Computed values

Within r²SCAN+rVV10, trigonal Br6 Cd1 Pb2 [P-31m, trigonal] is found to have a shear modulus G of 7 GPa and a Young modulus of 19 GPa.
monoclinic Ce1 Ge2 Ni1 Pt1 [P2_1/m, monoclinic] was studied in DFT (r2SCAN), where its theoretical density equals 9.96 g/cm^3, its formation energy ΔE_cp relative to the most competing phases equals 16 meV per atom, its atomization energy per atom equals 5.25 eV atom⁻¹ and its DOS at E_F equals 0.62 per eV per atom.
langasite-type Ca3Ga3NbSi2O14 was studied in DFT (r2SCAN), where its theoretical density equals 4.13 g/cm^3, its formation energy ΔE_cp relative to the most competing phases equals 10 meV per atom and its atomization energy per atom equals 5.93 eV atom⁻¹. As measured, it has a density of 4.15 g/cm³ (langasite type, single crystal, 298 K).
A (310)-oriented surface of tetragonal Hf1 N5 Y4 [I4/m, tetragonal] was studied in r²SCAN+rVV10, where its vacuum work function equals 1.83 eV.
Within DFT (r2SCAN), a (110)-oriented surface of trirutile ZnSb2O6 is found to have an IP of 7.59 eV.
Within DFT (r2SCAN), monoclinic O9 Ti4 Tl2 [C2/m, monoclinic] is found to have a theoretical density of 5.88 g/cm^3, a formation energy ΔE_cp relative to the most competing phases of 1 meV per atom and an atomization energy per atom of 6.07 eV atom⁻¹.
A (310)-oriented surface of tetragonal Cd1 Ge2 Sc2 [P4/mbm, tetragonal] was studied in DFT (r2SCAN), where its specific surface energy equals 1.14 J/m^2.
cubic Al31 Si1 [Pm-3m, cubic] was studied in DFT (r2SCAN), where its enthalpy of formation equals 0.02 eV atom⁻¹.
Within derived from the study of a defect (r²SCAN, against HSE06's band edges), and from the study of self-trapping (r²SCAN, with the carrier's self-interaction removed), H_i in rhombohedral Ba1 Ca6 O17 P4 [R-3m, rhombohedral] is found to have a reaction energy for replacement of a hole by a proton of -0.93 eV.
A (001)-oriented surface of stannite-type CuZn2InS4 was studied in DFT (r2SCAN), where its specific surface energy equals 0.74 J/m^2.
Within the study of a defect (r²SCAN, against HSE06's band edges), As_Si in LTA-type zeolite SiO2 is found to have a defect formation energy at mid-gap under the most favorable growth conditions of 1.94 eV.
Within DFT (r2SCAN), the (010) surface of HfPtZn2 [Cmcm] is found to have a vacuum work function of 4.07 eV.